First-principles data

V6GeSb (Pm-3) / r²SCAN / plasma frequency: 2.85 eV / rms Fermi velocity: 2.09 ×10⁵ m/s / resistivity times mean free path: 14.4 ×10⁻¹⁶ Ω m²
monoclinic Zn2RuY (P21/m) / r²SCAN / plasma frequency: 3.45 eV / rms Fermi velocity: 3.84 ×10⁵ m/s / resistivity times mean free path: 17.1 ×10⁻¹⁶ Ω m² / lowest plasma frequency: 2.46 eV / highest plasma frequency: 4.07 eV / resistivity times mean free path along best axis: 12.2 ×10⁻¹⁶ Ω m²
monoclinic La6Sb3TeSe2 (C2/m) / r2SCAN+rVV10 / plasma frequency: 3.38 eV / rms Fermi velocity: 5.85 ×10⁵ m/s / resistivity times mean free path: 26.3 ×10⁻¹⁶ Ω m² / lowest plasma frequency: 3.16 eV / highest plasma frequency: 3.71 eV / resistivity times mean free path along best axis: 22.6 ×10⁻¹⁶ Ω m²
monoclinic Cu3Te4 (C2/m) / r2SCAN+rVV10 / plasma frequency: 4.02 eV / rms Fermi velocity: 5.85 ×10⁵ m/s / resistivity times mean free path: 19.2 ×10⁻¹⁶ Ω m² / lowest plasma frequency: 2.57 eV / highest plasma frequency: 5.06 eV / resistivity times mean free path along best axis: 13.1 ×10⁻¹⁶ Ω m²
hexagonal PdNdAs (P63/mmc) / r²SCAN / plasma frequency: 1.99 eV / rms Fermi velocity: 3.35 ×10⁵ m/s / resistivity times mean free path: 52.5 ×10⁻¹⁶ Ω m² / lowest plasma frequency: 1.20 eV / highest plasma frequency: 2.28 eV / resistivity times mean free path along best axis: 41.6 ×10⁻¹⁶ Ω m²
cubic MnNiTe (F-43m) / r²SCAN / plasma frequency: 0.35 eV / rms Fermi velocity: 2.14 ×10⁵ m/s / resistivity times mean free path: 988 ×10⁻¹⁶ Ω m² / spin polarisation of current: 97 %
tetragonal Cu2SrGe2 (P4/nmm) / r²SCAN / plasma frequency: 5.60 eV / rms Fermi velocity: 7.71 ×10⁵ m/s / resistivity times mean free path: 12.4 ×10⁻¹⁶ Ω m² / lowest plasma frequency: 4.44 eV / highest plasma frequency: 6.09 eV / resistivity times mean free path along best axis: 10.5 ×10⁻¹⁶ Ω m²
Cs2Pu2F7 (Cmmm) / r2SCAN+U / plasma frequency: 0.60 eV / rms Fermi velocity: 0.72 ×10⁵ m/s / resistivity times mean free path: 161 ×10⁻¹⁶ Ω m² / lowest plasma frequency: 0.53 eV / highest plasma frequency: 0.67 eV / resistivity times mean free path along best axis: 124 ×10⁻¹⁶ Ω m²
tetragonal Pt4NiY2Si3 (P-4m2) / r²SCAN / plasma frequency: 3.95 eV / rms Fermi velocity: 4.12 ×10⁵ m/s / resistivity times mean free path: 13.8 ×10⁻¹⁶ Ω m² / lowest plasma frequency: 2.14 eV / highest plasma frequency: 4.59 eV / resistivity times mean free path along best axis: 10.4 ×10⁻¹⁶ Ω m²
Ca2Ir2ZnAl3 (Cm) / r²SCAN / plasma frequency: 4.27 eV / rms Fermi velocity: 5.46 ×10⁵ m/s / resistivity times mean free path: 16.1 ×10⁻¹⁶ Ω m² / lowest plasma frequency: 1.74 eV / highest plasma frequency: 5.25 eV / resistivity times mean free path along best axis: 10.5 ×10⁻¹⁶ Ω m²
orthorhombic In3Au6Ca2 (Cmmm) / r²SCAN / plasma frequency: 5.54 eV / rms Fermi velocity: 8.66 ×10⁵ m/s / resistivity times mean free path: 14.5 ×10⁻¹⁶ Ω m² / lowest plasma frequency: 5.34 eV / highest plasma frequency: 5.72 eV / resistivity times mean free path along best axis: 14.1 ×10⁻¹⁶ Ω m²
monoclinic cobalt monosilicide (P21/c) / r²SCAN / plasma frequency: 1.15 eV / rms Fermi velocity: 2.37 ×10⁵ m/s / resistivity times mean free path: 101 ×10⁻¹⁶ Ω m² / lowest plasma frequency: 1.01 eV / highest plasma frequency: 1.33 eV / resistivity times mean free path along best axis: 69.1 ×10⁻¹⁶ Ω m²
tetragonal Al2Ir2CoHf2Mg (P-4m2) / r²SCAN / plasma frequency: 2.68 eV / rms Fermi velocity: 3.42 ×10⁵ m/s / resistivity times mean free path: 25.0 ×10⁻¹⁶ Ω m² / lowest plasma frequency: 2.55 eV / highest plasma frequency: 2.74 eV / resistivity times mean free path along best axis: 23.2 ×10⁻¹⁶ Ω m²
orthorhombic Sn3InY4 (Pmm2) / r²SCAN / plasma frequency: 3.28 eV / rms Fermi velocity: 4.47 ×10⁵ m/s / resistivity times mean free path: 21.3 ×10⁻¹⁶ Ω m² / lowest plasma frequency: 2.06 eV / highest plasma frequency: 4.72 eV / resistivity times mean free path along best axis: 10.1 ×10⁻¹⁶ Ω m²
tetragonal Ga6Au2Ba (P4/mmm) / r²SCAN / plasma frequency: 5.92 eV / rms Fermi velocity: 9.89 ×10⁵ m/s / resistivity times mean free path: 14.8 ×10⁻¹⁶ Ω m² / lowest plasma frequency: 3.78 eV / highest plasma frequency: 6.73 eV / resistivity times mean free path along best axis: 12.0 ×10⁻¹⁶ Ω m²
orthorhombic In2AgLa (Cmcm) / r²SCAN / plasma frequency: 3.29 eV / rms Fermi velocity: 4.40 ×10⁵ m/s / resistivity times mean free path: 22.9 ×10⁻¹⁶ Ω m² / lowest plasma frequency: 2.95 eV / highest plasma frequency: 3.63 eV / resistivity times mean free path along best axis: 18.8 ×10⁻¹⁶ Ω m²